B12C2Li (Pm, monoclinic) was studied in r2SCAN, where its volume equals 7.7 Å³ per atom. Within r2SCAN, Li2Mg2Hf4Os3 (I4/mmm) (no spin) is found to have a volume of 19.1 Å³ per atom. the sodium zinc selenide Na2ZnSe2 (Ibam, orthorhombic) was studied in PBEsol, where its volume equals 23.3 Å³ per atom. Ge2K2O3 (I213, cubic) was studied in r2SCAN, where its volume equals 18.4 Å³ per atom.